Simulation summary

* ordered In0.5Ga0.5YN2 (#111), -0.75% biaxial strain in the (100) plane: DFT (PBE) cell parameter along the c axis 4.925 Å, mass density 5.437 g/cm3, nearest-neighbor distance averaged over all atoms 2.108 Å, minimum first-shell coordination distance d_min of Y 2.242 Å, longest Y–X distance (X = first-shell neighbor) 2.243 Å, strain perpendicular to the (100) plane 1.021 %